First-principles data

At the r2SCAN+rVV10 level, the reaction Si-CH3 + HBr → Si-Br + CH4 of one molecule with one Si-CH3 bond in hydrogenated amorphous silicon carbonitride (SiCN:H) with 39% H (modelled as Si36N22C28H54) (at one 1.87 Å bond picked for a low product, with the attacked Si bonded to 2 N and 2 C, and the leaving C to 3 H and 1 Si at angles of 110°, 111° and 113° to the bond, in the product) (remark: the glass is a bond-switching model) shows a Bader charge of the attacked Si of 2.90 e and a Bader charge of the molecule's Br of -0.73 e. At the r2SCAN with a full core hole level, an O atom (neighbours Ga at 1.98 Å (which has 4 O), In at 2.13 Å (5 O), Zn at 2.16 Å (5 O), In at 2.20 Å (5 O); 2.27 Å from the defect) at an O vacancy (charge +2; the missing O was bonded to 1 In, 2 Ga and 1 Zn; nearest metals Ga at 2.3 Å, In at 2.4 Å, Ga at 2.5 Å, Ga at 2.8 Å and Zn at 2.9 Å) in amorphous InGaZnO4 (a-InGaZnO4) (remark: such values missed their lab check; a learned potential made the glass) shows a shift of the onset of the O K-edge absorption (relative to the same atom without the defect) of 0.13 eV and a shift of the centroid of the O K-edge absorption (relative to the same atom without the defect) of 0.60 eV. According to r²SCAN, an O atom (bonded to 2 Ga and 1 Zn at 1.84 to 1.98 Å) in amorphous phase of In-Ga-Zn-O with 2:3:1 cation stoichiometry (defect-free quenched configuration #2) (remark: such values missed their lab check; a learned potential made the glass) has a quadrupole coupling C_Q of ¹⁷O of 5.97 MHz and a field-gradient asymmetry η of 0.30. According to r2SCAN+rVV10, Ti(OMe)4 adsorbed on TiN(111), with a full layer of NH in the places of the next N (non-dissociative adsorption, θ = 1.08 nm⁻²) (remark: not checked against measurements; an idealized termination; counts from the monomer, though the vapour can be largely dimers) has an adsorption energy (negative if bound) of -0.70 eV.